Simulation summary

[PET-MAD-S 1.6 (machine-learned potential)] CdMg2O3 (space group P-3m1), biaxially strained by +1.6% in the (10-10) plane: energy relative to the unstrained cell = 5.100 meV/atom, mean in-plane stress, positive in tension = 4.749 GPa
[PBEsol] ordered Ta0.25Nb0.75C (space group Pm-3m): bulk modulus = 328 GPa
[revPBE0] LuFrS2 (space group P6_3/mmc): theoretical band gap = 3.77 eV
[PET-OMat-S (machine-learned potential)] Ga2PdLaSi (space group Imm2): lowest optical phonon at the zone centre (negative if imaginary) = 32.78 cm⁻¹
[AM05] TiPdZnIn (space group F-43m): formation energy = -0.36 eV per atom
[HSE06+D3] CBrN (space group Pmmn), at a pressure of 4 GPa: lowest optical phonon at the zone centre (negative if imaginary) = 74.44 cm⁻¹
[HSEsol] ZnLu2C (space group P6_3/mmc), in the Sc2ZnC lattice: theoretical band gap = 0.00 eV
[TM] RuMoSi (space group I4mm): volume = 13.5 Å³ per atom
[HSE12s] AgCd2Fe (space group P4/mmm) (remark: doubtful): shear modulus (Hill average) = 32.24 GPa, Young's modulus (Hill average) = 83.54 GPa, Poisson's ratio (Hill average) = 0.296, longitudinal speed of sound in a polycrystal = 3.599 km/s, transverse speed of sound in a polycrystal = 1.939 km/s, elastic Debye temperature = 242.3 K
[PBEsol] Nb2Se5 (space group Fdd2): density = 4.736 g/cm³, mean distance to the nearest neighbour = 2.443 Å, lattice constant a = 9.534 Å, lattice constant b = 20.70 Å, lattice constant c = 8.254 Å, mean distance from the Se site to its first shell of neighbours = 2.484 Å
[HISS+SOC] BiCaS3 (space group C2/m): electron effective mass = 0.37 electron masses
[r2SCAN+D3(BJ)] TiGeN2O (space group Cc) (remark: doubtful: it includes the strain energy of another functional's geometry): energy of mixing from Ge2N2O and Ti2N2O in the Cmc21 structure = 34.49 meV/atom
[r2SCAN] Y2Cu3Zn (space group R-3m), on the lattice of Y2Ir3Zn: resistivity times mean free path, ρλ (along c) = 10.03 10⁻¹⁶ Ω m²
[PBEsol] Cu3Al (space group P4/mmm): formation energy = -0.19 eV per atom; vs measured: Cu3Al (phase not stated): formation enthalpy = -16.8 kcal/mol (298 K)
[r2SCAN] GaCu2Rh (space group P4/mmm): lowest optical phonon at the zone centre (negative if imaginary) = 144.1 cm⁻¹
[LDA] Ir2PdSi2 (space group P4/mbm): density of states within about 0.2 eV of the Fermi level = 0.332 states/eV per atom